Compound	Symmetry	Case	Functional	Adsorption energy of OH by RPBE [eV]
FeSn2	I4/mcm	(101) facet, slab: large	RPBE	0.13